r2SCAN run on iridium (Fm-3m, cubic), Si on one Ir site paired with O displaced from the center of a second, vacant Ir site, 108-site supercell, pair separation 2.97 Å, lattice-site separation 2.72 Å, 1 common host neighbor, O coordinated by 3 Ir (remark: this method missed its lab check on indium's pairs in Cu and Ag; may include binding to the vacancy beside O; the interaction reaches far, so further shells and periodic images may matter) finished: E_bind (> 0 attractive, < 0 repulsive) = 0.246 eV
HSE06 run on monoclinic hafnium oxide (P2_1/c, monoclinic), In–Ti defect pair (InHf–TiHf), lowest-energy configuration for each charge state (remark: the pair may not be bound; the supercell may bias an open shell's anisotropy; not checked against measurements) finished: ∂E^f/∂ε_biax, (001) plane, tensile ε > 0, q = -2, EF = VBM = -69 meV/%, linear coefficient of E_f(ε) for uniaxial stress in the [100] direction, ε > 0 in tension, charge state -2, εF at the VBM = -83 meV/%
HSE06 run on interface-adjacent H interstitial at the coherent In0.5Ga0.5P/GaAs(001) heterointerface, depth 4.2 Å in GaAs from interface 1, 1 As + 1 Ga neighbours for q = +1, 1 Ga for q = -1 (remark: one site in one model; a metastable level; this method missed its lab check) finished: (+1/0) charge transition level above the VBM of GaAs = 1.22 eV, E_CBM(GaAs) − ε(+1/0) = 0.03 eV, (+1/0) charge transition level above the VBM of In0.5Ga0.5P = 1.57 eV, E_CBM(In0.5Ga0.5P) − ε(+1/0) = 0.19 eV
PBEsol ΔSCF on r2SCAN+rVV10 geometries run on fluorinated wurtzite ZnO(10-10), with 11.9 F per nm², surface Zn atom (bonded to 2 O and 3 F; 2.5 Å below the adsorbate-free surface's top heavy atom) beside reacted InMe3 (split into C2H6In (on F and O) and CH3 (on Zn)), coverage 0.75 per nm² (remark: its lab check passed, but had no case like this; the surface is metastable, as it has a lower form; its calibration, in a metal, may not carry over; other products may be lower) finished: Zn 2p3/2 BE (vs. E_vac of the adsorbate-free surface, one-point calibration to experiment) = 1028.14 eV